Calculated properties

r2SCAN run on 4Hb-TaSe₂, Lu substitutional on Ta (Lu_Ta) (site 2 of 2), 1 in every 12 substituted finished: density of states within about 0.4 eV of the Fermi level = 0.503 states/eV per atom
optB88-vdW run on Zr₂Ru₃In [P4/mmm, no. 123], Au substitutional on Ru (Au_Ru) (next to 6 Ru and 8 Zr), 1 in every 12 substituted finished: density of states within about 0.4 eV of the Fermi level = 0.369 states/eV per atom
r2SCAN run on Nb4GaC3 [P63/mmc], P substituting for C (site 1 of 2), 4.17% P finished: density of states within about 0.4 eV of the Fermi level = 0.314 states/eV per atom
r2SCAN run on CaNi2Ga [P63/mmc], neutral Ni vacancy, 32-atom cell finished: density of states within about 0.4 eV of the Fermi level = 0.585 states/eV per atom
LDA run on SrCaSi2N2 [P21/m] finished: density of states within about 0.4 eV of the Fermi level = 0.138 states/eV per atom
HSE06 run on Sr2Au5Al5 [Pmmm], In substituting for Al (next to 3 Al and 5 Au), 1 in 10 finished: density of states within about 0.4 eV of the Fermi level = 0.318 states/eV per atom
r2SCAN run on W2CoPt [I4/mmm], neutral Co-on-W antisite, 36-atom cell finished: density of states within about 0.4 eV of the Fermi level = 0.628 states/eV per atom, spin polarisation near the Fermi level = 15.43 %, net spin moment of the cell = 9.342 μB, largest spin moment on one atom = 1.835 μB
r²SCAN+SOC run on Ba4Sr5Ir [I4/mmm], neutral Sr vacancy (14-fold site), 30-atom cell finished: density of states within about 0.4 eV of the Fermi level = 1.174 states/eV per atom
r2SCAN run on Sr₃Pd₆Bi₂Sb [P3̄m1, no. 164], neutral vacancy on the Pd sublattice (V_Pd), 36-site supercell finished: density of states within about 0.4 eV of the Fermi level = 0.328 states/eV per atom
rev-vdW-DF2 run on Nb₄Mo₃Rh [Pmmm, no. 47], W substitutional on Nb (W_Nb) (next to 4 Mo and 4 Rh), 1 in every 16 substituted finished: density of states within about 0.4 eV of the Fermi level = 0.705 states/eV per atom
r2SCAN run on Co₂PdPtNi₈ [C2/m, no. 12] finished: density of states within about 0.4 eV of the Fermi level = 1.027 states/eV per atom, spin polarisation near the Fermi level = -72.83 %, shear modulus (Hill average) = 85.34 GPa, Young's modulus (Hill average) = 225.2 GPa, highest zone-centre vibration of the computed cell = 282.4 cm⁻¹, largest spin moment on one atom = 2.064 μB
PBEsol run on Pt6AuSn [P4/mmm], Ga substituting for Au, 1 in 4 finished: density of states within about 0.4 eV of the Fermi level = 0.839 states/eV per atom
BEEF-vdW run on Sr₄Pd₈BiSb₃ [Fmm2, no. 42] finished: density of states within about 0.4 eV of the Fermi level = 0.447 states/eV per atom
LDA run on Ca₆IrAg₅ [C2/m, no. 12], Pd substitutional on Ag (Pd_Ag) (next to 8 Ca), 1 in every 15 substituted finished: density of states within about 0.4 eV of the Fermi level = 0.540 states/eV per atom
HSEsol run on L12 CoPt₃ finished: density of states within about 0.4 eV of the Fermi level = 0.531 states/eV per atom, spin polarisation near the Fermi level = 0.41 %, largest spin moment on one atom = 2.451 μB [experiment: ordered moment = 1.64 μB (L1_2 ordered, for Co, bulk, chemically ordered, polarized neutron scattering)]
r2SCAN run on Co₃Ag₂Cu₃ [P3m1, no. 156], Pt substitutional on Cu (Pt_Cu) (site 2 of 3), 8.33% Pt substitution finished: density of states within about 0.4 eV of the Fermi level = 0.562 states/eV per atom, spin polarisation near the Fermi level = -47.14 %, net spin moment of the cell = 23.34 μB, largest spin moment on one atom = 2.038 μB